DFT results

Formula  Symmetry  Method  Mean electron effective mass [electron masses]  measured
HfNb3O6  R-3  DFT (r2SCAN)  5.40  -
Cs2RuCl6  Fm-3m  r2SCAN+rVV10  4.30  -
C₁₈H₁₂Cl₂N₂O  P1̄, No. 2  r2SCAN+rVV10  4.20  -
TlHgIrF6  P-31c  DFT (r2SCAN)  1.90  -
Na₂Mn(AsO₄)(CO₃)  P2₁/m, No. 11  r2SCAN+U  1.80  -
Li₂ZnF₄  C2/m, No. 12  DFT (r2SCAN)  0.67  -
Ba₂Zr₂Si₃O₁₂  P2₁3, No. 198  DFT (r2SCAN)  1.80  -
Rb₃Hg₂F₉  P3̄m1, No. 164  DFT (r2SCAN)  1.70  -
CoCr3(PO4)4  Pm  r2SCAN+U  27.00  -
guanajuatite (dibismuth triselenide)  -  r2SCAN+rVV10  0.43  Bi2Se3 (R-3m): electron mass = 0.155 m_e
Rb₃Sc₂CrS₆  C2/m, No. 12  DFT (r2SCAN)  3.40  -
Pt(NH₃)₂(NO₂)₂  C2/m, No. 12  r2SCAN+rVV10  2.20  -